DFT results

At the Stillinger-Weber (force field) level, CdHgZn3S5 in R3m, #160 shows an elastic constant C44 of 26.51 GPa, a Poisson's ratio (Hill average) of 0.330, a longitudinal speed of sound in a polycrystal of 4.991 km/s, a transverse speed of sound in a polycrystal of 2.512 km/s and an elastic Debye temperature of 300.5 K. At the PBEsol level, BeAlCo2 in Fm-3m, #225 shows a computed band gap of 0.00 eV. According to PBE, a neutral Si vacancy in Ta2Si in I4/mcm (24-atom cell) has a density of states within about 0.4 eV of the Fermi level of 0.658 states/eV per atom. According to optB86b-vdW, GeSb2Se2Te2 in R3m, #160 (remark: doubtful: it includes the strain energy of another functional's geometry) has a formation energy of -0.17 eV per atom.